Computed values

Li₃Cu₃As₂S₈ (space group P4̄, no. 81); DFT (r2SCAN); compression modulus: 54 GPa
Na2PdH4 (space group P42/mnm); DFT (r2SCAN); compression modulus: 24 GPa
In2PS (space group P4/mmm); DFT (r2SCAN); compression modulus: 79 GPa
Rb₃BaBi₄O₁₂ (space group P4/mmm, no. 123); r²SCAN+rVV10; compression modulus: 121 GPa
SrHf3C2N2 (space group R-3m); DFT (r2SCAN); compression modulus: 202 GPa
Ga₇Te₁₀ (space group R32, no. 155); r²SCAN+rVV10; compression modulus: 25 GPa
Zr2Be2C3 (space group R-3m); DFT (r2SCAN); compression modulus: 221 GPa
Co₅B₁₆ (space group Pmma, no. 51); DFT (r2SCAN); compression modulus: 275 GPa
Sr₄Bi₃SbO₁₂ (space group P1̄, no. 2); DFT (r2SCAN); compression modulus: 127 GPa
Sn₂TeSe (space group R3m, no. 160); r²SCAN+rVV10; compression modulus: 39 GPa
TiGe₃O₈ (space group Cmmm, no. 65); DFT (r2SCAN); compression modulus: 246 GPa
Ge19S22 (space group Amm2); r²SCAN+D4; compression modulus: 25 GPa
ZnGa2P2S (space group Cmc21); DFT (r2SCAN); compression modulus: 81 GPa
Cd₂NiMnO₄ (space group P2/c, no. 13); r²SCAN+U; compression modulus: 164 GPa
NaSb (space group Pnma); DFT (r2SCAN); compression modulus: 17 GPa
PrPa₂Ni₃ (space group Cmcm, no. 63); DFT (r2SCAN); compression modulus: 93 GPa